Calculated properties

BaCaTi$_{2}$O$_{6}$ (space group P4mm, tetragonal), biaxially strained by +1.5% in the (001) plane
functional: MS2
electron effective mass: 0.71 electron masses